Computed values

compound & symmetry & functional & remark & mixing energy relative to Ti$_{2}$GeAsTe$_{2}$ and Ti$_{2}$SnAsTe$_{2}$ in the P$\bar{4}$m2 structure [meV per atom] \\
\hline
Ti4SnGeAs2Te4 & I-42m & GAM & doubtful: it includes the strain energy of another functional's geometry & 28.49 \\